Computed values

r²SCAN+rVV10 predicts that ZrCl₄ on fluorinated hexagonal La₂O₃(0001) exposing 15.0 F per 100 Å² (non-dissociative adsorption, θ = 0.83 nm⁻²) (remark: one of several forms of this termination; the surface is metastable, as it has a lower form; a bond of the surface opens) has a shortest Cl_ads–La_surf bond distance of 2.96 Å, a shortest Zr_ads–F_surf bond distance of 2.13 Å and a largest adsorption-induced change in Zr-Cl bond length of 0.288 Å.